amorphous In-Ga oxide (In:Ga = 3:1), 108 O atoms, defect-free, quenched sample 6 by HSE06 on r²SCAN geometries (remark: such values missed their lab check; a learned potential made the glass) -> avg. ¹⁷O QCC magnitude (C_Q, all sites) 3.60 MHz, ¹⁷O QCC C_Q (mean magnitude over the 50 oxygen atoms coordinated to 3 metal centers) 5.02 MHz, ¹⁷O QCC C_Q (mean magnitude over the 57 oxygen atoms coordinated to 4 metal centers) 2.34 MHz
Co substituting for Cu at the coincidence interface of Al-terminated θ-CuAl2(001) with O-terminated α-quartz SiO2(0001), one solute atom per 1.08 nm², matched at 3:5 surface cells, rotated by 15°, SiO2 strained by 3.5% and -0.4% by RPBE (remark: the same calculation in r2SCAN missed its lab check; an idealized interface, with no sites tried inside the SiO2; the partner has distorted; the conductor would break within itself first; the fracture surfaces are metastable; the bare oxygen-rich face may have a lower form) -> Rice-Wang embrittlement energy per solute atom, signed negative for embrittlers and positive for cohesion enhancers, solute ending up on the CuAl2 fracture surface 0.23 eV
a-ZrO2/a-SiO2 stack, O atom (bonded to 2 Zr at 1.90 to 2.00 Å with an angle of 120°; 2.4 Å from the defect's centre; 0.2 Å into the amorphous SiO2 from the interface) at interstitial H (charge -1; 2.5 Å into the amorphous SiO2 from the interface) in a stack by PBEsol ΔSCF on HSE06 geometries (remark: atoms' shifts narrowly missed their lab check; one small model of the interface; includes this model's interface dipole) -> O 1s BE shift (reference: mean peak position inside the amorphous ZrO2, defect absent) -0.96 eV, initial-state contribution to the O 1s core-level shift relative to the mean line position inside defect-free amorphous ZrO2 -1.04 eV, core-hole relaxation contribution to the O 1s chemical shift vs. the defect-free a-ZrO2 interior average 0.08 eV
CuCl adsorbed on Al-terminated θ-CuAl2(001) precovered with 6.2 C2H5 per nm², 1.46 nm² cell by rev-vdW-DF2 (remark: this method missed its lab check on clean surfaces; the surface itself rearranges; an adsorbed state may be short-lived; the layer has a lower arrangement that the search missed) -> adsorption energy penalty vs. the clean surface (positive = weaker binding) 0.76 eV
Zn-Ge co-doped h-BN-like GaN (12.5% Zn, 12.5% Ge of cation sites), constrained to be planar, fully relaxed, single Ga36Zn6Ge6N48 SQS by r²SCAN+rVV10 -> CN_eff(Ga) 3.5, mean interatomic distance from Ga to its bonded neighbors 1.937 angstrom, CN_eff(Ge) 4.0, mean interatomic distance from Ge to its bonded neighbors 1.910 angstrom, CN_eff(Zn) 3.5, mean interatomic distance from Zn to its bonded neighbors 1.996 angstrom
Pt2Si (No. 139), unsupported 3.08-nm-thick nanosheet with (001) faces, made, 21 atomic layers, Si-terminated on both sides, T = 300 K, transport along [010] by PBEsol on rescaled r²SCAN geometries (remark: not checked against measurements) -> width-normalized ballistic conductance at ΔEF = -0.2 eV 16.1 G₀/nm, width-normalized ballistic conductance at ΔEF = -0.1 eV 15.3 G₀/nm, width-normalized ballistic conductance at ΔEF = +0.1 eV 14.6 G₀/nm, width-normalized ballistic conductance at ΔEF = +0.2 eV 14.2 G₀/nm
amorphous indium-zinc oxide (5:1 In:Zn), O atom (bonded to 4 In; 3.42 Å from the defect) at interstitial H (charge -1; as a hydroxyl; nearest metals In at 2.6 Å, In at 3.0 Å, In at 3.0 Å, In at 3.3 Å and In at 3.3 Å) by HSE06 on r²SCAN geometries (remark: such values missed their lab check; a learned potential made the glass; the structure isn't a minimum in HSE06; it may ionize in a larger cell; metals trap two of the electrons, and in HSE06 such forms are almost never as stable as charge +1; includes a lasting rearrangement of the glass; the sign means little, as η is near 1) -> ¹⁷O C_Q 1.85 MHz
reaction Rh(acac)(cod)* → Rh(cyclo[CH2CH2CHCHCH2CHCHCH])(acac)* + H* on Rh(111) precovered with 7.6 O per nm², 1.57 nm² cell, acac: acetylacetonate, cod: 1,5-cyclooctadiene by harmonic transition-state theory on rev-vdW-DF2 (remark: this method missed its lab check on clean surfaces' barriers; the layer has a lower arrangement that the search missed; the layer rearranges into a higher form than its reference, and a lower one may exist; the search may have missed a lower arrangement of the layer; may be too fast, as any rise to the separated fragments isn't counted) -> log₁₀ of the reaction probability per gas-surface collision at 300 °C, without blocking by the layer -5.5
interstitial Ge in amorphous Si2N2O, q = 0, mean over supercells by r2SCAN (remark: a learned potential made the glass; the guest binds to a flaw of the glass in some cells) -> Bader net charge qB of Ge at the initial site of the migration path 0.74 e, net spin moment at the start of migration 0.0 Bohr magnetons, NN distance of Ge (initial state, IS, of the migration path) 1.83 angstrom, E_strain of the glass (initial state of migration) 4.72 eV
SiF3–SbH2 cluster model of Sb-doped silicon with its Si–Sb bond cleaved by OH⁻ in aqueous solution, associative attack at 1 molar etchant, with 3 more water molecules included explicitly by ωB97M-V/C-PCM//B3LYP-D4 (remark: this method missed its lab check) -> activation free energy at 25 °C (largest rise from the reactants or any earlier minimum) 44.3 kJ/mol, lg(k/s⁻¹) per bond from Eyring theory at 25 °C and c(etchant) = 1 mol/L 5.0
the reaction HCN* → CH* + N* on Al/Co-terminated CoAl(110) precovered with 14.3 Al per nm², 0.91 nm² cell by rev-vdW-DF2 (remark: this method missed its lab check on clean surfaces' barriers; the surface itself rearranges) -> reverse reaction barrier with respect to separately adsorbed products 2.52 eV
ordered Hf0.5Zr0.5O2 (No. 7), V_O-V_Zr complex, 2Hf+1Zr-coordinated O site (mean 2.11 Å), net spin polarization 1 μB in the +1 charge state and 0 μB in the 0 charge state, 0 state taken in its metastable configuration by DD-r²SCAN -> ΔQ in the one-dimensional configuration coordinate diagram (+1/0) 2.90 amu^½ Å, largest atomic displacement between the +1 and 0 charge states 0.27 angstrom
gaseous As(NH2)(OtBu)2, name: aminobis(tert-butoxy)arsine by r²SCAN-D4//ωB97X-D3(BJ) (remark: not checked against measurements; the ion is at best metastable) -> AEA 0.03 eV, VDE (anion) 1.61 eV
dissociation of adsorbed IrF into adsorbed Ir and F on Ir(100) by RPBE//rev-vdW-DF2 (remark: this method puts whole depositions too far uphill) -> ΔE_rxn (species adsorbed separately) 1.21 eV
the gas-phase protolysis ZrCl4 + (CH3)3CNH2 → Zr((CH3)3CNH)Cl3 + HCl by PW6B95-D3(BJ)//ωB97X-D3(BJ) (remark: the same calculation in ωB97M-V missed its lab check on transition metals' reaction enthalpies) -> heat of reaction ΔH at 298 K 60.3 kJ/mol
product complex of the gas-phase protolysis Hf(N(CH3)2)3Cp + N2H4 → Hf(N(CH3)2)2(NH2NH)Cp + HN(CH3)2, singlet spin state by ωB97X-D3(BJ) -> S_rel (298 K, 1 bar, separated reactants as zero) -199.9 J/(mol K), total Hirshfeld charge of the reactant 1 fragment -0.02 e
Mo(C6H6)(CO)3 adsorbed on the Mo(110) surface precovered with 9.1 × 10^14 CO/cm², simulation cell of 1.75 nm² in the surface plane by r²SCAN+rVV10//rev-vdW-DF2 (remark: the same calculation in rev-vdW-DF2 missed its lab check on clean surfaces) -> binding energy to the surface (negative if bound) -5.34 eV
interstitial Pt atom in amorphous hydrogenated silicon nitride, a-SiN:H, containing 20 at.% H, εF = Eg/2, referenced to the VBM by HSE06 on r²SCAN geometries (remark: not checked against measurements; the glass is a bond-switching model) -> stable charge state q 0.00 e
dissociation of SiH3N(C(CH3)(NCH(CH3)2))(CH(CH3)2)* into SiH2N(C(CH3)(NCH(CH3)2))(CH(CH3)2)* and H* on the Si-terminated NiSi2(111) surface by harmonic transition-state theory on optB88-vdW//rev-vdW-DF2 (remark: the same calculation in rev-vdW-DF2 missed its lab check on barriers; a lower, chelated state may have been missed) -> 200 °C forward rate constant, log10(k/s⁻¹) 2.2, 300 °C forward rate constant, log10(k/s⁻¹) 3.6, 400 °C forward rate constant, log10(k/s⁻¹) 4.6
Si(001)-2×1 surface without adsorbates, band of the Si-H stretch of SiH3 bonded to C (the higher in wavenumber of 2 such; one mode per cell) at the reacting site after the step SiH4(g) → SiH3* + H* (at the two atoms of one dimer (bare Si and bare C)), lateral cell size 2.4 nm² by rev-vdW-DF2 (remark: not checked against measurements; another conformer than in r2SCAN+rVV10; the product may have lower forms) -> IIR per cell (E ⊥ surface) 0.0 km/mol
a single Sb adatom at a close-packed step of Pt(100) by transition-state theory on RPBE with r²SCAN+rVV10's prefactor (remark: the same calculation in r2SCAN+rVV10 missed its lab check on barriers; the prefactor is assumed, and may be tenfold off) -> exchange-mediated step-descent rate per path, 25 °C 2.4e-09 s⁻¹, exchange-mediated step-descent rate per path, 100 °C 4.1e-05 s⁻¹, exchange-mediated step-descent rate per path, 250 °C 2.7 s⁻¹, exchange-mediated step-descent rate per path, 400 °C 1300 s⁻¹
HfO2 (No. 29), F_O-Y_Hf complex, charge +1, spin 1/2, on the O site with 3 Hf at a mean 2.10 Å, about C1 symmetry, nucleus: Hf with 7 O at 2.03 to 2.28 Å, 4.54 Å from the atom with the most spin by HSE06 (remark: the electron may be partly the host's own) -> net unpaired spin inside the atomic Voronoi polyhedron 0.001 electrons, local p-channel spin population (PAW-sphere projection) 0.001 electrons, d contribution to the site's PAW-sphere spin magnetisation -0.001 electrons
a bilayer of PtSSe (Se-Pt-S from the bottom) on PtS2 in AbC CbA stacking, sites lettered from the bottom, anions in capitals, strained to a common lattice by rev-vdW-DF2 (remark: not checked against measurements; sensitive to the choice of valence shells) -> relative energy ΔE (reference: AbC AcB stacking) 112.39 meV per unit cell, distance from the top atomic plane of the lower layer to the bottom atomic plane of the upper layer 3.709 angstrom
diamond (Fd-3m) with In_C defects at a concentration of 5.5×10²¹ cm⁻³ (site fraction 3.12%), periodic neutral impurities, r2SCAN lattice of the undoped host, spin-orbit coupling neglected by HSE06 on r²SCAN geometries (remark: not checked against measurements; its carriers are neither clearly free nor bound; the valence band edge is ill-defined) -> calculated mean energy of the third-lowest impurity band in the gap (above the valence band edge) 1.00 eV, calculated bottom of the third-lowest impurity band in the gap (above the valence band edge) 0.52 eV, calculated top of the third-lowest impurity band in the gap (above the valence band edge) 1.66 eV, filling of the third-lowest impurity band in the gap 61 %, share on In of the third-lowest impurity band in the gap 25 %, share on In's neighbors of the third-lowest impurity band in the gap 36 %
low-cristobalite SiO2(101) carrying 4.9 single silanol (≡Si–OH) sites per nm², etch step (*CH2)SiF3 + HF(g) → *CH3 + SiF4(g) (HF breaking the last Si-C back bond), periodic slab with a lateral area of 1.63 nm² by r²SCAN+rVV10 (remark: not checked against measurements) -> binding energy of the reactant to the surface (negative if bound) -0.61 eV, net energy change from isolated reactants to isolated products -1.07 eV, relative energy of the adsorbed product state (separated reactants = 0) -1.28 eV, desorption energy of the gas-phase product 0.21 eV
abstraction reaction ReCl5 + CH3 → ReCl4 + CH3Cl in the gas phase by PBE0-D3(BJ)//ωB97X-D3(BJ) (remark: the same calculation in ωB97M-V missed its lab check on transition metals' reaction enthalpies; strong spin-orbit coupling is left out) -> heat of reaction ΔH at 298 K -85.8 kJ/mol
the gas-phase protolysis Si(CH3)2(OCH3)2 + CH3OH → Si(CH3)(OCH3)3 + CH4 by PBE0-D3(BJ)//ωB97X-D3(BJ) -> heat of reaction ΔH at 298 K -109.0 kJ/mol
a-InGaZnO (In:Ga:Zn = 1:2:1), O atom (bonded to 1 In, 2 Ga and 1 Zn; 3.49 Å from the defect) at interstitial H (charge -1; as H on metal; nearest metals Ga at 1.6 Å, Ga at 1.8 Å, Ga at 2.8 Å, In at 3.0 Å and Ga at 3.2 Å) by LAK on r²SCAN geometries (remark: such values missed their lab check; a learned potential made the glass; usually not the lowest form at this charge) -> ¹⁷O C_Q -2.16 MHz
amorphous InGaZnO4 of low density (4.75 g/cm³), O atom (neighbours Ga at 1.85 Å (which has 4 O), In at 2.20 Å (4 O), In at 2.22 Å (5 O), In at 2.32 Å (4 O); 2.76 Å from the defect) at an O vacancy with one H 3.1 Å away (charge 0; as H on metal; the missing O was bonded to 1 In, 1 Ga and 1 Zn; the metals nearest to the vacant site are In at 1.7 Å, Zn at 2.2 Å, Zn at 3.2 Å, In at 3.4 Å and Ga at 3.4 Å) by r2SCAN (remark: a learned potential made the glass; this form is never the stable one in HSE06) -> spin-up minus spin-down s-electron count in the atomic PAW sphere 0.006 electrons, l = 1 projected spin population in the atom's PAW augmentation sphere 0.043 electrons
O vacancy with added NH near the interface of amorphous HfO2 on single-layer WS2, 1.1 Å from interface 1 on the amorphous HfO2 side by HISS (remark: one site in one model; a metastable level in HSE06; the same calculation in HSE06 missed its lab check) -> thermodynamic charge transition level ε(+1/0) relative to the valence band maximum of monolayer WS2 0.55 eV
aqueous conversion of [BaCl(H2O)7]⁺ (distorted dodecahedral, singlet) to [BaCl(H2O)6]⁺ (pentagonal bipyramidal, singlet), water gained or lost referenced to the liquid by ωB97M-V/SMD//B3LYP-D4 with no outer waters (remark: not checked against measurements) -> standard Gibbs energy difference (products − reactants) at 25 °C 5.7 kJ/mol
rhombohedral BaTiO3 (R3m), Ir on Ba's site by r²SCAN with HSE06 band edges (remark: spin-orbit coupling matters here, and is left out; less sure for a partly filled d or f shell; the host's gap is unsure) -> ε(+/-) − Ev 2.73 eV, Ec − ε(+/-) 1.23 eV